Calculated properties

Crystal; Case; Method; Remark; Result
gaseous Si(allyl)(OMe)3; name: (allyl)trimethoxysilane; ωB97M-V without VV10//ωB97X-D3(BJ); -; net dipole moment 1.25 D
HF adsorbed on hydroxylated wurtzite ZnO(10-10), with 3.0 terminal OH, 3.0 bridging OH and 3.0 H2O per nm²; coverage 0.75 per nm², intact; RPA@PBEsol//r2SCAN+rVV10; "not checked against measurements; at best metastable, as a reacted form is lower in r2SCAN+rVV10"; adsorption energy E_ads (negative = exothermic) -0.63 eV
Si–O cleavage reaction Si(CH3)(OH)2–OSiH3 + HF2⁻ + NH4⁺ in water (cluster model of low-κ OSG); microsolvated by 3 additional H2O, c(preassociated etchant) = 1 mol/L, associative path; LC-ωPBE-D3(BJ)/SMD//B3LYP-D4; this method missed its lab check; "Gibbs free energy barrier at 25 °C (largest rise from the reactants or any preceding minimum) 75.5 kJ mol⁻¹; log₁₀(k_TST/s⁻¹) per bond (25 °C, [preassociated etchant] = 1 M) -0.4"
amorphous SiO2 network; reaction Si-O + HF → Si-F + H-O of one molecule with one Si-O bond, single typical site: bond length 1.62 Å, Si under attack with 4 O neighbors, departing O with 2 Si neighbors and a bond angle of 128°; r2SCAN+rVV10; a learned potential made the glass; "zero-point energy correction to the pre-reaction complex energy (relative to the free gas and the empty glass) 0.07 eV; ZPE of the transition state minus that of the free gas and the empty glass -0.01 eV; zero-point contribution to the energy of reaction (referenced to the isolated molecule and pristine glass) 0.10 eV"